First-principles data

Calculations on Ce2NpHfN6 (P21/c) with HSE06 yield a theoretical bandgap energy of 2.05 eV.
With r2SCAN+rVV10, we obtain for sulfur dichloride (P212121) a shear modulus of 6.8 GPa, an E-modulus of 17.0 GPa, a negative ratio of transverse to axial strain of 0.25, a density of 2.26 g/cm3, a bulk modulus B of 11.4 GPa and a universal anisotropic index of 0.32.
Calculations on NiPt3B2 (Pm) with r2SCAN yield a ħω_p of 5.25 eV, a vF,rms of 7.09 ×10⁵ m/s, a ρ·λ of 12.9 ×10⁻¹⁶ Ω m², an ωp,min of 4.42 eV, a ħω_p (max) of 6.28 eV and a product of resistivity and electron mean free path along the most favourable axis of 9.00 ×10⁻¹⁶ Ω m².
Calculations on Pd2Pt3Zn4 (P-3m1) with r2SCAN yield an unscreened free-carrier plasma energy ħω_p of 5.50 eV, an unscreened plasma energy (minimum over polarisation directions) of 4.70 eV, a ħω of the lowest plasmon of 18.85 eV, a plasmonic figure of merit −ε′/ε″ at 633 nm of 0.63, a solar absorptance αs (opaque) of 33 % and a luminous transmittance of a 10 nm thick film of 31 %.
With r2SCAN, we obtain for KLiZrS3 (P21/m) an E(VB) − E(VB−1) of 0.00 eV.
Calculations on CrTa3S6 (P6322) with r2SCAN yield a formation enthalpy of -1.26 eV/atom.
With r2SCAN, we obtain for Sc2Zn2Sn (P4/mbm) an average volume of scandium atoms by Bader partitioning of 12.7 Å^3, an average volume of zinc atoms by Bader partitioning of 21.2 Å^3 and an average volume of tin atoms by Bader partitioning of 29.7 Å^3.
Calculations on SrAgGe2 (P21/m) with r2SCAN yield a color coordinate L* of 72, a colour parameter a* of -2, a CIELAB b* of -5 and a C*ab of 5.
With r2SCAN, we obtain for Tl2Ag2US4 (C2/m) an effective mass of electrons along the crystallographic b axis of 2.7 m_e, an electron effective mass along a direction 20° from [101] of 2.8 m_e and an electron effective mass along a direction 7° from [10−1] of 3.7 m_e.
Calculations on Ca3Si2As4 (C2/c) with r2SCAN yield an electron band mass of 0.44 m_e.
With r2SCAN+rVV10, we obtain for Rb2Cu2ZrSe4 (C2/m) a centre of gravity of the occupied Se 4p states with respect to the Fermi energy of -3.55 eV.
With r2SCAN, we obtain for lead tetraborate (Pmn21) a second-order elastic constant C44 of 116 GPa, a second-order elastic constant C55 of 134 GPa and a second-order elastic constant C66 of 129 GPa.
With r2SCAN, we obtain for Rb5RuO4F2 (Amm2) an electric field gradient (EFG) Vzz at ruthenium nuclei of 15.8 ×10²¹ V/m², a ηQ(Ru) of 0.11, an absolute value of the nuclear quadrupole coupling constant of ruthenium of 176 MHz, a highest-frequency Ru NQR line of 52.8 MHz, an electric field gradient (EFG) Vzz at fluorine nuclei of 1.04 ×10²¹ V/m² and a ηQ(F) of 0.76.
Calculations on La6NiOs2Br3 (C2/m) with r2SCAN+rVV10 yield a formation enthalpy of -0.98 eV/atom.
With r2SCAN, we obtain for HfNbIn2 (P4/mmm) a shear modulus of 55.1 GPa, an E-modulus of 144 GPa, a negative ratio of transverse to axial strain of 0.30, a density of 10.2 g/cm3, a bulk modulus B of 121 GPa and a universal anisotropic index of 2.5.
Calculations on Ba2Rh2In3 (C2/m) with r2SCAN yield a Ba 5p electron count per atom (filled states) of 5.9, a centre of gravity of the occupied Ba 5p states with respect to the Fermi energy of -13.88 eV, a Rh 4d electron count per atom (filled states) of 8.6, a centre of gravity of the occupied Rh 4d states with respect to the Fermi energy of -1.93 eV, an In 5s electron count per atom (filled states) of 1.3 and a centre of gravity of the occupied In 5s states with respect to the Fermi energy of -5.68 eV.